[r2SCAN+rVV10] rhombohedral K₃Ac₃PaS₈ (space group R-3m, No. 166): mn* parallel to the (001) plane = 1.9 m_0, electron effective mass along the c axis = 1.7 m_0
[r²SCAN] hexagonal Sc₃Au₂In₃ (space group P-62m, No. 189): plasma energy ħω_p = 4.03 eV, Fermi velocity vF (rms) = 5.25 ×10⁵ m/s, ρλ = 16.6 ×10⁻¹⁶ Ω m², smallest intraband plasma frequency = 2.97 eV, plasma frequency along the direction where it is highest = 5.57 eV, ρλ product along the best axis = 9.87 ×10⁻¹⁶ Ω m²
[r2SCAN+rVV10] orthorhombic Fr₃TlAs (space group Cmcm, No. 63): ratio of absorption cross-section to particle volume for a small sphere suspended in water at wavelengths of 400 to 700 nm = 18 μm²/μm³, ratio of absorption cross-section to particle volume for a small sphere suspended in water at wavelengths of 700 to 1350 nm = 8.5 μm²/μm³
[r2SCAN+rVV10] monoclinic C₂₀H₁₉Br (space group Pc, No. 7): mn* at 14° to the bc-plane normal = 1.9 m_0, effective mass of electrons along the crystallographic b axis = 4.4 m_0, me* at 14° from c = 6.0 m_0
[r²SCAN] orthorhombic TiV₃W₄ (space group Pmmm, No. 47): imaginary dielectric function ε2 (interband only) at 3 eV = 20, imaginary dielectric function ε2 (interband only) at 5 eV = 21
[r²SCAN] tetragonal MgHf₂Ti (space group P4/mmm, No. 123): bulk resistivity times mean free path along the axis where the product is largest = 22.1 ×10⁻¹⁶ Ω m²
[r2SCAN+U] trigonal Ac₃Ni₂MnO₉ (space group P-3m1, No. 164): density of states at the Fermi energy = 0.068 per eV per atom
[r²SCAN] monoclinic Sr₄AlNbO₈ (space group P2₁/c, No. 14): K0 = 98 GPa
[HSE] monoclinic Cu₃RuF₈ (space group C2, No. 5): calculated band-gap energy = 0.06 eV
[r2SCAN+rVV10] monoclinic C₈H₄ClN₂OTl (space group P2₁/c, No. 14): Cl-site Vzz = 34.6 ×10²¹ V/m², asymmetry parameter of the electric field gradient at Cl = 0.09, magnitude of the Cl quadrupole coupling constant = 68.4 MHz, highest Cl NQR frequency = 34.2 MHz
[r²SCAN] tetragonal SrYAg (space group I4mm, No. 107): Ag-site Vzz = -0.61 ×10²¹ V/m², asymmetry parameter of the electric field gradient at Ag = 0.00
[r2SCAN+rVV10] tetragonal Sr₂PtSbN (space group P4/mmm, No. 123): plasma energy ħω_p = 4.80 eV, Fermi velocity vF (rms) = 9.02 ×10⁵ m/s, ρλ = 19.4 ×10⁻¹⁶ Ω m², smallest intraband plasma frequency = 1.28 eV, plasma frequency along the direction where it is highest = 8.11 eV, ρλ product along the best axis = 6.92 ×10⁻¹⁶ Ω m²